Calculated properties

| compound | space group | system | lab value | theory | remark | result |
|---|---|---|---|---|---|---|
| Y3ZrO | Pm-3m | - | - | LAK | - | enthalpy of formation -1.12 eV per atom |
| monoclinic Zn₃AsCl₂I | Pm, monoclinic | lattice parameters set to Zn₃PCl₂I values | - | TASK | - | theoretical lowest direct band-gap energy E_dir 2.730 eV |
| tetragonal BaTiNiAs₂ | I4̄m2, tetragonal | - | - | DFT-PBEsol | - | bulk modulus B 70 GPa |
| monoclinic ZnGa₂SeS₃ | Cm, monoclinic | - | - | mTASK | - | theoretical lowest direct band-gap energy E_dir 3.179 eV |
| Be4TeS3 | Pm | - | - | DFT-r2SCAN | doubtful: it includes the strain energy of another functional's geometry | enthalpy of formation -0.88 eV per atom |
| kesterite-type CZTSe | - | - | formation enthalpy = -391.91 kJ/mol (298 K, calorimetry from elements) | DFT-PBEsol | - | enthalpy of formation -0.37 eV per atom |
| tetragonal CuRh₃ | I4/mmm, tetragonal | - | - | optPBE-vdW | without LO-TO splitting | highest-frequency Γ mode without LO–TO splitting 237 cm-1 |
| trigonal ZrTiC₂ | P3̄m1, trigonal | - | - | AM05 | - | N(E) within ~0.2 eV of E_F 0.136 states/eV per atom |